Calculated properties

* SnAg2BaSe2S2 [C2], at T = 300 K: r2SCAN+rVV10 median phonon MFP for thermal transport 12 nm, thermal-conductivity-weighted median phonon group velocity 1.5 km/s, median lifetime of heat-carrying phonons 7.1 ps
* Zn2InPN4 [Pmn21], at 300 K: r2SCAN meta-GGA lattice thermal conductivity κ_L 29 W/(m·K), isotopically pure lattice thermal conductivity 29 W/(m·K), lattice thermal conductivity at a grain size of 100 nm 8.3 W/(m·K), lattice thermal diffusivity 12 mm²/s, constant-volume heat capacity 2.49 MJ/(m³ K), heat-capacity-weighted anharmonic phonon linewidth as a percentage of frequency 0.91
* VCu3Te2S2 [Cmm2], negative charge carriers (e⁻): r2SCAN + spin-orbit coupling (remark: The undoped crystal's own electrons and holes change the coefficient by 10 μV/K or more up to 10¹⁸ per cm³ at 600 K and up to 10²⁰ at 900 K, and the second set's often at heavier doping and lower temperature too. Those values, of which some even have their sign reversed, hang on the gap, and on giving electrons and holes the same relaxation time. r2SCAN usually makes a gap too narrow) thermoelectric power (TEP) at 600 K with doping of 1e+18 per cubic centimetre -381 μV/K, thermoelectric power (TEP) at 600 K with doping of 1e+19 per cubic centimetre -564 μV/K, thermoelectric power (TEP) at 600 K with doping of 1e+20 per cubic centimetre -375 μV/K, thermoelectric power (TEP) at 600 K with doping of 1e+21 per cubic centimetre -196 μV/K
* lanthanum trifluoride [P63cm]: r2SCAN meta-GGA (remark: signs depend on the cell's orientation) nonlinear optical coefficient d31 -0.05 pm/V, nonlinear optical coefficient d33 0.05 pm/V